Crystal	Symmetry	Case	Functional	Surface energy per unit area [J m⁻²]
TaAs	I41md	(105) surface	r2SCAN	2.08
InSe	C2/m	(20-1) surface	r2SCAN+rVV10	0.41